First-principles data

Compound	Symmetry	Case	Theory	Result
Ru₂CoAl₃	P4/mmm	-	r²SCAN	atomic volume 12.7 Å³/atom
Ga₂Sb₂NP₃	P3m1	cell parameters taken from Ga₂Al₂NP₃	GGA-PBEsol	electronic density of states near the Fermi level (within about 0.2 eV) 0.326 states/eV per atom
IrSbTe	P2₁3	under biaxial strain of +2% in the (111) plane, other dimensions fixed	r²SCAN	effective mass of electrons 0.87 m_0
Zn₄Cd₆SeSTe₈	P1	+0.5% (001) biaxial strain	HSE	computed E_gap 1.64 eV